Calculated properties

Formula  Symmetry  System  Functional  Photon energy at which transitions between bands give an ε2 of 1 for the best-conducting or the mean polarisation [eV]
RbHf2Se6  Immm  wavelength: 633, thickness: 10  r2SCAN+rVV10, for the best-conducting or the mean polarisation  1.51